Simulation summary

Ag2Te2Se (C2/m), (001) facet, 17.1 Å thick film by LDA -> E_vac − EF 5.51 eV
MgAg2In (Fm-3m), (110) facet, 4.7 Å thick film by r2SCAN -> E_vac − EF 4.14 eV